Computed values

M-phase (P21/c) HfO2 (010) film with 12 layers of metal ions and vacuum on both sides, bare surfaces
functional: one-shot HSE06 on r2SCAN+rVV10 orbitals and geometries
remark: this method missed its lab check; the k-mesh can miss a band edge
bulk-referenced ionization potential (average of the two surfaces): 8.98 eV